Task: estimate the vdW-DF3-opt2 result for YZrGe (P4/nmm, No. 129).
Answer: density of states within about 0.2 eV of the Fermi energy 0.879 states/eV per atom

Q: What does HSE give for LaZrBi (P4/nmm, No. 129) (remark: without LO-TO splitting)?
A: The highest Γ-point phonon frequency is 203 cm⁻¹.